DFT results

We ran r2SCAN + Boltzmann transport on a single F adatom per surface supercell on Al-terminated θ-phase CuAl₂(100) (slab cut with (Al) as the second layer, 1.09 Å beneath the top one, surface area per cell 115 Å²) (remark: this method missed its lab check on pure metals; the bare face reconstructs in this cell) and found that its diffuseness 1 - p of electron scattering (share of drift momentum lost, 0 if specular) is 0.474, its added resistivity times thickness per surface of a thick film (averaged over current directions) is 6.91 μΩ cm nm, its added resistivity times thickness per surface of a thick film (current along [001]) is 5.72 μΩ cm nm, its added resistivity times thickness per surface of a thick film (current along [010]) is 8.09 μΩ cm nm, its diffuse-scattering cross-section per defect is 0.6 Å² and its rise in resistivity times thickness over the clean surface's, scaled to one defect per nm² is 0.09 μΩ cm nm.
When the reaction Zr(NMe2)4 → Zr(NMe2)3* + NMe2* (Zr(NMe2)4 = tetrakis(dimethylamido)zirconium) on clean Co(0001) surface (0.84 nm² surface unit cell) is calculated with rev-vdW-DF2//r2SCAN+rVV10 (remark: not checked against measurements), the reaction energy (from the separated reactants to the adsorbed products) is -2.14 eV.
We ran r2SCAN-D4//PBE0-D3(BJ) on the gas-phase reaction Mg(iPr-amd)2 → Mg(iPr-amd) + iPr-amd (iPr-amd: N,N'-diisopropylacetamidinato) (remark: not checked against measurements) and found that its bond dissociation enthalpy at 298 K is 419.0 kJ/mol.
When the reaction O-[C5H13O2Si]* + Hf(NEtMe)4 → O-Hf(NEtMe)3* + [C5H13O2Si]NEtMe* (Hf(NEtMe)4 = tetrakis(ethylmethylamido)hafnium) at a full inhibitor layer of trimethoxy(propyl)silane (bound by Si(nPr)(OMe)3 + H* → SiC5H13O2* + CH4O; 2.5 per nm²), less one molecule per cell, on amorphous HfO₂ with 6.7×10¹⁴ OH/cm² (supercell area 1.19 nm², p_gas = 10 Pa) is calculated with transition-state theory on HSE06-D3(BJ)//r2SCAN+rVV10 (remark: not checked against measurements; an unconfirmed saddle; crowded by its periodic images; one patch of a glass that a learned potential made; with estimated vibrations), the log10 of the rate constant of the reaction from the adsorbed state in s⁻¹ (250 °C) is -8.1.
We ran r2SCAN+rVV10 on the reaction O-H* + O-SiCl3* → (O)2SiCl2* + HCl (later ligand exchange; following O-H* + SiCl4 → O-SiCl3* + HCl; the grafted Si is bonded to one O of the surface) on amorphous InGaZnO4 with 6.9 OH per nm² (1.16 nm² cell) (remark: not checked against measurements; may be largely strain; one patch of a glass that a learned potential made) and found that its reaction energy (to the separated products) is 0.15 eV, its reaction energy (to the adsorbed products, before desorption) is -0.32 eV and its desorption energy of the gaseous product is 0.47 eV.
When SiClOC(CH3)(CHC(CH3)(O)) adsorbed on Si-terminated MnP-type RhSi(011) (axes b < a < c) is calculated with rev-vdW-DF2, the net Bader charge on the adsorbate is -0.92 e, the work function change on adsorption (one adsorbate per 1.58 nm²) is -0.04 eV and the highest harmonic wavenumber of the adsorbate is 3066 cm-1.
We ran PBEsol on HSE06 geometries on Fe on Si's site in 4H-SiC in P63mc (4H polytype, charge +2, spin 1, on the hexagonal site of Si, about C3v symmetry, nucleus: Fe with 4 C at 1.91 Å, part of the defect and with the most spin) (remark: may be spin-contaminated) and found that its net spin on the atom (in its Voronoi cell) is 1.800 electrons.
When gaseous Ti(OiPr) (name: isopropoxotitanium) is calculated with r2SCAN-D4//ωB97X-D3(BJ) (remark: the doublet is spin-contaminated, so the true gap may differ much; a ground state's spin is unsure), the electronic energy of the doublet relative to the quartet is 0.19 eV.